DFT results

| Compound | Theory | Volume added by the dopant [Å³] | Energy left once the dopant is taken out [eV] | Volume change left once the dopant is taken out, in size [Å³] |
|---|---|---|---|---|
| gallium impurity occupying silicon site 1 in plane 3, surrounded by 4 Si, at an amorphous Ni₀.₅₀Si₀.₅₀ contact on silicon (sample 3) | DFT-r2SCAN | 0.0696 | 0.00057 | 0.41 |
| boron impurity occupying silicon site 1 in plane 2, surrounded by 4 Si, at an amorphous Ti₀.₅₀Si₀.₅₀ contact on silicon (sample 23) | DFT-r2SCAN | -9.98 | 8e-05 | 0.11 |
| Se-for-Si substitution in layer 4 of a-Ti₀.₃₃(Si,Ge)0.67/Si₀.₅Ge₀.₅ interface sample 4 (site 1, NN: 1 Ge + 3 Si) | DFT-r2SCAN | 9.28 | 0.00089 | 0.16 |
| Al for Si in plane 2 (site 2, with 2 Ge and 2 Si as neighbours) at a contact of amorphous Ti0.50(Si,Ge)0.50 on Si0.5Ge0.5, sample 3 | DFT-r2SCAN | -4.57 | 0.0018 | 0.69 |
| antimony dopant on germanium site 4 (surrounded by 1 Ti, 3 Ge and 1 Si) in an amorphous Ti₀.₅₀(Si,Ge)0.50 contact layer on Si₀.₅Ge₀.₅ (wide sample 8) | DFT-r2SCAN | 8.77 | 0.00027 | 0.00099 |
| gallium impurity occupying silicon site 4 in plane 3, surrounded by 4 Si, at an amorphous Ti₀.₃₃Si₀.₆₇ contact on silicon (sample 2) | DFT-r2SCAN | -2.25 | -9e-05 | 0.40 |
| Al for Si in plane 2 (site 3, with 4 Si as neighbours) at a contact of amorphous Ti0.50Si0.50 on Si, wide sample 6 | DFT-r2SCAN | 2.98 | 0.0010 | 0.22 |
| S for Si in plane 3 (site 2, with 4 Si as neighbours) at a contact of amorphous Ti0.50Si0.50 on Si, sample 21 | DFT-r2SCAN | -0.00555 | 0.00094 | 0.071 |
| boron impurity occupying germanium site 3 in plane 3, surrounded by 2 Ge and 2 Si, at an amorphous Ti₀.₅₀(Si,Ge)0.50 contact on Si₀.₅Ge₀.₅ (sample 3) | DFT-r2SCAN | -16.3 | 0.0026 | 1.1 |
| in-film Sb-on-Si substitution with 4 Ti and 3 Si neighbours at the a-Ti₀.₅₀Si₀.₅₀-on-Si contact (site 10, wide sample 10) | DFT-r2SCAN | 9.01 | 0.00024 | 0.028 |
| Sn_Si in the film at the a-Ti₀.₆₂Si₀.₃₈/Si interface (sample 2, site 11, neighbors: 6 Ti, 2 Si) | DFT-r2SCAN | 9.48 | 0.00054 | 0.16 |
| Sn substituting for Si in atomic layer 1 (site 1, coordinated by 1 Ti, 2 Ge and 2 Si) in sample 9 of an amorphous Ti₀.₅₀(Si,Ge)0.50 contact on Si₀.₅Ge₀.₅ | DFT-r2SCAN | 7.80 | 0.00052 | 0.28 |
| antimony impurity occupying silicon site 3 in plane 3, surrounded by 4 Si, at an amorphous Co₀.₅₀Si₀.₅₀ contact on silicon (sample 2) | DFT-r2SCAN | 8.10 | 8e-05 | 0.022 |
| Ga dopant occupying Si site 13 in the film of an a-Ti₀.₃₃(Si,Ge)0.67-on-Si₀.₅Ge₀.₅ contact (coordination 4 Ti + 2 Ge + 1 Si, sample 4) | DFT-r2SCAN | 0.603 | 0.00069 | 0.066 |
| In for Si in plane 2 (site 1, with 4 Si as neighbours) at a contact of amorphous Mo0.33Si0.67 on Si, sample 1 | DFT-r2SCAN | 7.15 | 0.0011 | 0.13 |
| substitutional phosphorus dopant at the a-Ti₀.₅₀(Si,Ge)0.50-on-Si₀.₅Ge₀.₅ contact (wide sample 3, atomic layer 5, Si site 3, neighbouring atoms: 1 Ge and 3 Si) | DFT-r2SCAN | -0.142 | -0.00062 | 0.25 |
| substitutional indium dopant at the a-Ti₀.₅₀(Si,Ge)0.50-on-Si₀.₅Ge₀.₅ contact (wide sample 7, atomic layer 4, Si site 1, neighbouring atoms: 2 Ge and 2 Si) | DFT-r2SCAN | 8.04 | 0.00068 | 0.37 |
| antimony impurity occupying silicon site 1 in plane 4, surrounded by 4 Si, at an amorphous Mo₀.₃₃Si₀.₆₇ contact on silicon (sample 2) | DFT-r2SCAN | 8.89 | 0.022 | 0.90 |
| substitutional C on Ge site 24 (7 Ti neighbors) in the amorphous Ti₀.₅₀(Si,Ge)0.50 contact layer on Si₀.₅Ge₀.₅ (wide sample 6) | DFT-r2SCAN | -13.4 | 0.047 | 0.55 |
| Si/amorphous Co₀.₅₀Si₀.₅₀ interface (sample 4) with B in place of Si at site 3 of layer 1 (neighboring atoms: 3 Co and 2 Si) | DFT-r2SCAN | -8.47 | -0.022 | 0.56 |
| Si/amorphous Ti₀.₅₀Si₀.₅₀ interface (sample 14) with P in place of Si at site 2 of layer 2 (neighboring atoms: 2 Ti and 3 Si) | DFT-r2SCAN | 2.27 | 0.00065 | 0.26 |
| As for Si in plane 4 (site 2, with 1 Ge and 3 Si as neighbours) at a contact of amorphous Ti0.50(Si,Ge)0.50 on Si0.5Ge0.5, sample 9 | DFT-r2SCAN | 8.56 | 0.0033 | 0.81 |
| selenium impurity occupying silicon site 4 in plane 3, surrounded by 4 Si, at an amorphous Ti₀.₅₀Si₀.₅₀ contact on silicon (sample 14) | DFT-r2SCAN | 8.05 | 0.00027 | 0.0031 |
| antimony impurity occupying silicon site 1 in plane 2, surrounded by 4 Si, at an amorphous Y₀.₃₃Si₀.₆₇ contact on silicon (sample 2) | DFT-r2SCAN | 8.95 | 0.00029 | 0.15 |